First-principles data

magnesium oxide (MgO), (110) facet, 10.5 Å thick layer | GGA-PBEsol (remark: doubtful: it includes the strain energy of another functional's geometry) | specific surface energy 2.54 J/m² [observed: MgO (Fm-3m): surface energy = 1.2 J/m² (single crystal, solid-vapour)]